Task: estimate the r²SCAN+rVV10 result for Ca(100)/SrO(100), fit 2 (remark: this method failed a lab check: work of separation).
Answer: W_sep 0.478 J m-2